Computed values

When F at a vacancy trap site in Cu [Fm3̄m, no. 225] (fluorine with 12 Cu in its first coordination shell) is calculated with r²SCAN, the shortest F-Cu distance is 2.24 Å and the distance of F from the nearest ideal Cu site (a vacated one) is 0.39 Å.